{"compound": "O₁₂Sc₆U", "space_group": "R3̄", "method": "r2SCAN", "formation energy [eV/atom]": -3.79}
{"compound": "AlCu₃Pt₄", "space_group": "I4/mmm", "method": "r2SCAN", "formation energy [eV/atom]": -0.48}
{"compound": "GaHg₂NaO₄", "space_group": "I4̄2m", "method": "LDA", "formation energy [eV/atom]": -1.22}
{"compound": "KIBr2", "space_group": "R-3m", "method": "RPA@r2SCAN", "formation energy [eV/atom]": -1.15}
{"compound": "Hf₂Pt₆Sc₃Ta", "space_group": "Cmmm", "method": "r2SCAN+rVV10", "formation energy [eV/atom]": -1.04}
{"compound": "AgC₂GeMo₄", "space_group": "P6̄m2", "method": "RPA@r2SCAN", "formation energy [eV/atom]": 0.04}
{"compound": "TaNb3Ni2Si4", "space_group": "Cm", "method": "LDA", "remark": "doubtful: it includes the strain energy of another functional's geometry", "formation energy [eV/atom]": -0.77}
{"compound": "InPd₂Pt₅", "space_group": "I4/mmm", "method": "PBEsol", "formation energy [eV/atom]": -0.20}
{"compound": "Co₇Ir", "space_group": "P6̄m2", "method": "MACE-MPA-0 (machine-learned potential)", "formation energy [eV/atom]": 0.01}
{"compound": "Sr2AgAuO4", "space_group": "C2/m", "method": "SevenNet-l3i5 (machine-learned potential)", "formation energy [eV/atom]": -1.53}
{"compound": "Au₃Cu", "space_group": "P6₃/mmc", "method": "r2SCAN", "formation energy [eV/atom]": -0.02, "lab value": "Au3Cu (phase not stated): formation enthalpy = -16.1 kJ/mol (298 K)"}
{"compound": "Ta2NbWSe8", "space_group": "Pmm2", "method": "rev-vdW-DF2", "formation energy [eV/atom]": -0.75}